Calculated properties

bond scission of adsorbed NH2N that gives NHN* and H* on ruthenium (10-11) by r2SCAN+rVV10//rev-vdW-DF2 (remark: the same calculation in rev-vdW-DF2 missed its lab check) => transition-state energy relative to the adsorbed reactant 0.74 eV
CH3NCH* → CH3N* + CH* on Si-terminated Mo3Si(110) by optB88-vdW//rev-vdW-DF2 (remark: the same calculation in rev-vdW-DF2 missed its lab check) => transition-state energy relative to the adsorbed reactant 0.92 eV
SiH2Cl* → SiH2* + Cl* on the Si-terminated (10-11) surface of hexagonal MoSi2 by rev-vdW-DF2 (remark: this method missed its lab check; a pose with a barely broken bond is lower; the path may rise further; only an estimate, as no saddle converged) => transition-state energy relative to the adsorbed reactant 0.01 eV
the reaction CH3CH(CH3)NC(CH3)NC(CH2)CH3* → CH3CH(CH3)NC(CH3)N* + CH3CCH2* on Al-terminated θ-CuAl2(001) by r2SCAN+rVV10//rev-vdW-DF2 (remark: the same calculation in rev-vdW-DF2 missed its lab check) => transition-state energy relative to the adsorbed reactant 1.02 eV
loss of one CH3C(CH2)CH3 ligand from Ti(CH3C(CH2)CH3)Br3* to form TiBr3* and CH3C(CH2)CH3* on aluminum-terminated Al3Ti(110) by optB88-vdW//rev-vdW-DF2 (remark: the same calculation in rev-vdW-DF2 missed its lab check) => transition-state energy relative to the adsorbed reactant 0.45 eV
bond scission of adsorbed CH3C(CH)CH3 that gives CH3C(CH)CH2* and H* on copper (111) by RPBE//rev-vdW-DF2 => transition-state energy relative to the adsorbed reactant 1.36 eV
*Ti(NH3)Cl3 → *Ti(NH2)Cl3 + *H on the N/Ti-terminated TiN(100) facet by rev-vdW-DF2 (remark: this method missed its lab check) => transition-state energy relative to the adsorbed reactant 0.48 eV
SiFN(CH3)2* dissociation to SiN(CH3)2* + F* on Si-terminated PtSi(011) (cell axes ordered b < a < c) by r2SCAN+rVV10//rev-vdW-DF2 (remark: the same calculation in rev-vdW-DF2 missed its lab check) => transition-state energy relative to the adsorbed reactant 1.03 eV
reaction Mo((CH3)3CN)2(N(CH3)2)2* → Mo((CH3)3CN)2(N(CH3)2)* + N(CH3)2* on Mo(110) precovered with 1.7 N(CH3)2 per nm², slab cell with a surface area of 1.75 nm² by r2SCAN+rVV10//rev-vdW-DF2 (remark: the same calculation in rev-vdW-DF2 missed its lab check on clean surfaces' barriers) => transition-state energy relative to the adsorbed reactant 0.23 eV, transition-state energy relative to the gas-phase reactant -4.41 eV, change in apparent activation energy relative to the clean surface, both measured from the gas phase 0.13 eV
the reaction cyclo[C(CCH3)CCHCHCH]* → cyclo[C(CCH2)CCHCHCH]* + H* on Ni/Si-terminated NiSi(111) by r2SCAN+rVV10//rev-vdW-DF2 (remark: the same calculation in rev-vdW-DF2 missed its lab check) => transition-state energy relative to the adsorbed reactant 0.91 eV
the reaction Al(N(CH3)2)3* → Al(N(CH3)2)2* + N(CH3)2* on Al/Ir-terminated IrAl(110) by optB88-vdW//rev-vdW-DF2 (remark: the same calculation in rev-vdW-DF2 missed its lab check) => transition-state energy relative to the adsorbed reactant 0.97 eV, transition-state energy relative to the gas-phase reactant -2.17 eV
bond scission of adsorbed CH3CHCHC that gives CH3CCHC* and H* on rhodium (111) by RPBE//rev-vdW-DF2 => transition-state energy relative to the adsorbed reactant 0.69 eV
Mo(NH3)Cl4_ads → MoCl4_ads + NH3_ads on Mo2N(001) (β phase, Mo/N surface termination) by RPBE//rev-vdW-DF2 (remark: only an estimate, as no saddle converged) => transition-state energy relative to the adsorbed reactant 0.81 eV
decomposition of adsorbed SiFCH3 to adsorbed CH3 and adsorbed SiF on the Ir(111) surface by RPBE//rev-vdW-DF2 => transition-state energy relative to the adsorbed reactant 0.57 eV
bond scission of adsorbed CH3C(CH2)N that gives CH3C(CH)N* and H* on tungsten (110) by rev-vdW-DF2 (remark: this method missed its lab check) => transition-state energy relative to the adsorbed reactant 0.35 eV
the reaction Ti(N(CH3)2)2Cl2* → Ti(N(CH3)2)Cl2* + N(CH3)2* on Si-terminated C54-TiSi2(111) by rev-vdW-DF2 (remark: this method missed its lab check) => transition-state energy relative to the adsorbed reactant 0.32 eV, transition-state energy relative to the gas-phase reactant -1.42 eV
decomposition of the HCl adsorbate to Cl and H adatoms on cobalt (0001) by rev-vdW-DF2 (remark: this method missed its lab check; the path may rise further; only an estimate, as no saddle converged) => transition-state energy relative to the adsorbed reactant 0.09 eV, transition-state energy relative to the gas-phase reactant -0.14 eV
the reaction CH3OH* → CH3* + OH* on Al-terminated RuAl(100) by r2SCAN+rVV10//rev-vdW-DF2 (remark: the same calculation in rev-vdW-DF2 missed its lab check; a structure isn't fully relaxed) => transition-state energy relative to the adsorbed reactant 0.88 eV, transition-state energy relative to the gas-phase reactant 0.03 eV
CH2C(CH2)NCCHN* → CH2C(CH2)NC* + HCN* on Ni-terminated δ-Ni2Si(100) (b < a < c) by rev-vdW-DF2 (remark: this method missed its lab check) => transition-state energy relative to the adsorbed reactant 1.15 eV
Ta(CH3O)3(NH)* → Ta(CH3O)2(NH)* + CH3O* on TaN(10-11) (ε phase, N-term.) by RPBE//rev-vdW-DF2 => transition-state energy relative to the adsorbed reactant 0.43 eV
the reaction AlF2* → AlF* + F* on Al-terminated Al3Ta(110) by RPBE//rev-vdW-DF2 => transition-state energy relative to the adsorbed reactant 0.67 eV
reaction Al(CH3CH(CH3)O)(CH3)2* → Al(CH3CH(CH3)O)(CH3)* + CH3* on Al-terminated γ-TiAl(110) by optB88-vdW//rev-vdW-DF2 (remark: the same calculation in rev-vdW-DF2 missed its lab check; the top lies below the separated reactants or products) => transition-state energy relative to the adsorbed reactant 0.00 eV, transition-state energy relative to the gas-phase reactant -1.95 eV
*AlH(CH3)Cl → *AlH(CH3) + *Cl on the Al/Ni-terminated NiAl(110) facet by RPBE//rev-vdW-DF2 => transition-state energy relative to the adsorbed reactant 0.63 eV, transition-state energy relative to the gas-phase reactant -0.56 eV
the reaction SiFN(CH3)2* → N(CH3)2* + SiF* on Si-terminated CoSi2(111) by RPBE//rev-vdW-DF2 => transition-state energy relative to the adsorbed reactant 0.28 eV